Compound; System; Method; Minimum Sb–OH bond distance [Å]; Sb–OH bond length (max) [Å]
aqueous species Sb(OH)₆⁻; oct., spin mult. 1; B3LYP-D4/C-PCM with no outer waters; 2.013; 2.027